Compound; Space group; System; Method; Computed band gap [eV]
Mo2Ti3WC6; #12; (100) face, 13.7 Å thick layer; r2SCAN+SOC; 0.00